Calculated properties

- BaMn2P2 (I4/mmm), (103) surface, ending in Mn over P: r2SCAN meta-GGA moment within spheres of topmost atoms (Mn) 3.92 μB
- Ge4Se9 (Pca2_1, orthorhombic), As incorporated on the Se sublattice (AsSe), site 4a at 0.15 0.3 0.09, in the growth that favours it most: r2SCAN+rVV10 with HSE06 band edges formation energy with Fermi level in mid gap 1.53 eV
- (101)-oriented Cs2WS4 surface (Pnma, orthorhombic), outermost layer Cs, subsurface 2 S and S: r2SCAN+rVV10 theoretical gap at face 2.14 eV
- (010)-oriented orthorhombic KCdF3 surface, outermost layer F, subsurface Cd, from the bulk band edges: HSE06 hybrid DFT ionization energy 7.83 eV
- CuPt-ordered GaAlAs2 (R3m, rhombohedral), As on the Ga site (AsGa), in the growth that favours it most: r2SCAN with HSE06 band edges formation energy with Fermi level at valence band top (charge +2) 0.23 eV, formation energy with Fermi level at valence band top (charge +1) 0.75 eV, formation energy with Fermi level at valence band top (charge 0) 1.68 eV, formation energy with Fermi level at valence band top (charge -1) 3.65 eV, formation energy with Fermi level at valence band top (charge -2) 5.65 eV
- CaAlSiO4F (C2/c, monoclinic), N incorporated on the O sublattice (NO), site 8f at 0.1 0.21 0.61, in the growth that favours it most: r2SCAN with HSE06 band edges formation energy with Fermi level in mid gap 2.03 eV
- Ge, pair made of a substitutional C dopant and a substitutional C dopant (CGe–CGe): HSE06 hybrid DFT (remark: shallow levels aren't counted) highest stable charge 0 e, lowest stable charge -3 e
- (100)-oriented PbIn2S4 surface (Pnma, orthorhombic), outermost layer S, subsurface In: r2SCAN meta-GGA surface energy 0.40 J/m2
- Ti (Cmcm), (021) surface, ending in Ti over Ti and Ti: r2SCAN meta-GGA outer atoms move out from slab middle (Ti) -0.23 Å
- antiperovskite Ca3BiN (Pm-3m), interstitial Bi: r2SCAN with HSE06 band edges unpaired electrons (charge 0) 1, unpaired electrons (charge -1) 0.00
- tetragonal Mo5Si3 (I4/mcm, tetragonal), dilute Nb dopant: r2SCAN meta-GGA (remark: it replaces Mo; with a chemical potential of -0.31 eV for the replaced atom) heat of solution from its element -0.90 eV
- Ag2HgSnTe3S (Cm, monoclinic), Sn vacancy (VSn), in the growth that favours it most: r2SCAN+rVV10 with HSE06 band edges formation energy with Fermi level in mid gap 1.81 eV
- Li3AlN2 (Ia-3, cubic), O incorporated on the N sublattice (ON), site 8a at 0 0 0: HSE06 hybrid DFT (remark: further charges may be stable) transition level above valence band (+1/0) 4.08 eV, transition level below conduction band (+1/0) 0.07 eV
- bismuthinite (Bi2S3) (Pnma), Pb on Bi's site, site 4c at 0.01 0.25 0.17: HSE06 hybrid DFT transition level above valence band (+3/+1) 0.35 eV, transition level below conduction band (+3/+1) 1.64 eV, transition level above valence band (+1/-1) 0.82 eV, transition level below conduction band (+1/-1) 1.16 eV
- (010)-oriented Te2SO7 surface (Pmn2_1, orthorhombic), outermost layer O, subsurface S (out of SO2), 2 O (out of SO2), O and 2 Te, from the bulk band edges: r2SCAN+rVV10 electron affinity 5.17 eV
- (100)-oriented Zn5Te4S surface (Imm2, orthorhombic), outermost layer Zn5Te4S, subsurface Zn5Te4S, from the bulk band edges: HSE06 hybrid DFT ionization energy 5.53 eV
- 3R-WS2 (R3m), (0001) surface, ending in S over W, from the bulk band edges: r2SCAN+rVV10 electron affinity 4.05 eV
- ZnP2S6 (C2/c, monoclinic), As incorporated on the S sublattice (AsS), site 8f at 0.15 0.44 0.58: HSE06 hybrid DFT transition level above valence band (+1/0) 0.67 eV, transition level below conduction band (+1/0) 2.37 eV, transition level above valence band (0/-1) 1.48 eV, transition level below conduction band (0/-1) 1.57 eV
- C14H13N5O5 (P-1, triclinic), S incorporated on the O sublattice (SO), site 2i at 0.35 0.43 0.18, in equilibrium with the phases into which the crystal would decompose: r2SCAN+rVV10 with HSE06 band edges (remark: Its formation energy is below zero at every Fermi level, so either the crystal takes up this defect in bulk, or a competing phase that would limit it isn't listed) formation energy with Fermi level in mid gap -0.48 eV
- Na3As (P6_3/mmc, hexagonal), interstitial H atom (H_{i}), in the growth that favours it most: r2SCAN with HSE06 band edges formation energy with Fermi level at valence band top (charge +1) 0.36 eV, formation energy with Fermi level at valence band top (charge 0) 1.09 eV, formation energy with Fermi level at valence band top (charge -1) 2.05 eV
- (110)-oriented perovskite-type CeRh3B surface, outermost layer CeRhB, subsurface 2 Rh: r2SCAN meta-GGA work function 2.64 eV
- Ba3Sb2S7 (C2/c, monoclinic), N incorporated on the S sublattice (NS), site 8f at 0.05 0.25 0.18: r2SCAN+rVV10 with HSE06 band edges unpaired electrons (charge +1) 0.00, unpaired electrons (charge 0) 1, unpaired electrons (charge -1) 0.00
- (100)-oriented BaFe2(P2O7)F2 surface (Pmmn, orthorhombic), outermost layer a half-occupied layer of Fe, subsurface 2 O: r2SCAN+U moment within spheres of topmost atoms (Fe) 3.35 μB
- (001)-oriented Sn2Nb2O7 surface (C2/m, monoclinic), outermost layer a half-occupied layer of Sn, subsurface O, from the bulk band edges: r2SCAN meta-GGA electron affinity 2.91 eV
- KAu(IO3)4 (C2, monoclinic), self-trapped hole polaron: r2SCAN meta-GGA trapping energy 0.72 eV, level above valence band 2.09 eV, distortion energy 1.37 eV
- zinc-blende ZnS (F-43m), Al on Zn's site next to Al on Zn's site: r2SCAN meta-GGA binding energy (positive if they attract) (Al_Zn(+1) + Al_Zn(+1) → Al_Zn–Al_Zn(+2)) -0.46 eV
- SrCuAs (P63/mmc), Ge on As's site, in the growth that favours it most: r2SCAN with HSE06 band edges (remark: further charges may be stable) formation energy with Fermi level in mid gap -0.08 eV
- (111)-oriented Cs4Zn3F10 surface (Cmce, orthorhombic), outermost layer CsF2, subsurface CsF: r2SCAN meta-GGA outer atoms move out from slab middle (F) -0.20 Å, outer atoms move out from slab middle (Cs) -0.04 Å
- BeO (P63mc), N migration by the vacancy mechanism, wurtzite, on O's site, paired with a vacancy of O, charge +1: r2SCAN meta-GGA migration barrier (within the (0 0 1) plane) 2.52 eV, top of the highest hop in which the guest moves 1.99 eV, upper bound on the migration barrier (in all three dimensions) 2.81 eV
- h-BN, pair made of Be incorporated on the B sublattice and Al incorporated on the B sublattice (BeB–AlB): HSE06 hybrid DFT binding energy (positive if they attract) (Al_B(0) + Be_B(0) + h⁺ → Al_B–Be_B(+1)) 0.67 eV, binding energy (positive if they attract) (Al_B(0) + Be_B(0) → Al_B–Be_B(0)) 0.59 eV, binding energy (positive if they attract) (Al_B(0) + Be_B(-1) → Al_B–Be_B(-1)) 0.05 eV
- chalcopyrite CuBS2, B on the S site (BS), in the growth that favours it most: r2SCAN with HSE06 band edges (remark: further charges may be stable) formation energy with Fermi level in mid gap 2.55 eV
- (111)-oriented SrCaCuGeSi2 surface (Fmmm, orthorhombic), outermost layer CuSi, subsurface SrCa: r2SCAN meta-GGA surface energy 0.96 J/m2